Simulation summary

r2SCAN meta-GGA gives the (101̄0) surface of Sr₂Mg₆Zn₃ (#189) (7.4 Å film) a surface energy of 0.7 J/m2.
HSE06 hybrid DFT predicts that the (311) surface of L12 FePd₃ (6.9 Å film) (remark: doubtful: it includes the strain energy of another functional's geometry) has a surface energy of 1.6 J/m2.
PET-OMAD-S (machine-learned potential) gives the (11-20) surface of Cs2K2HgSb2 (R-3m) (12.2 Å film) a surface energy of 0.2 J/m2.
DFT (PBEsol) predicts that the (010) surface of strontium zirconium selenide (SrZrSe₃) (#62) (5.9 Å film) has a surface energy of 0.8 J/m2.
SCAN predicts that the (112̄0) surface of silver aluminum diselenide (AgAlSe₂) (#166) (7.4 Å film) (remark: doubtful: it includes the strain energy of another functional's geometry) has a surface energy of 0.2 J/m2.
r2SCAN meta-GGA predicts that the (110) surface of Hf₃TaFe₄ (#123) (8.7 Å film) has a surface energy of 2.3 J/m2.
r2SCAN meta-GGA gives the (100) surface of ScBiO3 (Pnma) (8.8 Å film) a surface energy of 1.0 J/m2.
r2SCAN meta-GGA gives the (0001) surface of Co₄Cu (#166) (10.1 Å film) (remark: doubtful: it includes the strain energy of another functional's geometry) a surface energy of 2.2 J/m2.